{"compound": "gaseous Mo(CF3)Cl5", "system": "name: pentachloro(trifluoromethyl)molybdenum", "method": "binary-encounter-Bethe (BEB) theory on G0W0 levels//ωB97X-D3(BJ)", "remark": "not checked against measurements", "electron-impact total ionization cross section (TICS) at 12 eV [Å²]": 0.412, "electron-impact total ionization cross section (TICS) at 15 eV [Å²]": 3.10, "electron-impact total ionization cross section (TICS) at 20 eV [Å²]": 8.85, "electron-impact total ionization cross section (TICS) at 30 eV [Å²]": 17.2, "electron-impact total ionization cross section (TICS) at 50 eV [Å²]": 24.3, "electron-impact total ionization cross section (TICS) at 70 eV [Å²]": 26.1}
{"compound": "zinc-blende ZnS", "space_group": "F-43m, #216", "system": "interstitial carbon, under the most favourable growth conditions for the dopant, Δμ_C = 0 eV relative to the elemental phase", "method": "r2SCAN with HSE06 band edges", "remark": "a lower state may be missing; the defect may not keep this charge in a larger cell; an unsure finite-size correction; not checked against measurements", "formation energy at the VBM for charge state +4 [eV]": 3.16}